Computed values

r²SCAN on HSE06 geometries predicts that a defect pair of a S substitutional on N and a Hf substitutional on Al in AlN (charge 0, spin 1, about C3v symmetry, nucleus: Al with 3 N at 1.85 to 1.87 Å and 1 S at 2.19 Å, 3.76 Å from the atom with the most spin, mean of 3 alike) (remark: the isotropic part lacks core polarization) has an isotropic ²⁷Al hyperfine coupling a of 28.5 MHz and an axial ²⁷Al hyperfine coupling b (A∥ = a + 2b) of 2.11 MHz.
PBEsol on HSE06 geometries predicts that a defect pair of a C substitutional on O and a C substitutional on O in corundum (Al₂O₃) (charge 0, spin 1, about C1 symmetry, nucleus: Al with 5 O at 1.86 to 2.01 Å and 1 C at 1.98 Å, 1.98 Å from the atom with the most spin, mean of 2 alike) (remark: the isotropic part lacks core polarization) has an isotropic ²⁷Al hyperfine coupling a of 79.2 MHz and an axial ²⁷Al hyperfine coupling b (A∥ = a + 2b) of 5.81 MHz.